Calculated properties

When an Ir dopant on a Ga site (Ir_Ga) in zinc blende gallium arsenide [F-43m, cubic] (0 charge state, spin-1, near-Cs symmetry) is calculated with r2SCAN on HSE06 geometries (remark: the ground state is unsure), the combined contribution of all arsenic atoms to the net spin magnetisation is 0.75 electrons, the combined contribution of all gallium atoms to the net spin magnetisation is 0.37 electrons and the combined contribution of all iridium atoms to the net spin magnetisation is 0.89 electrons.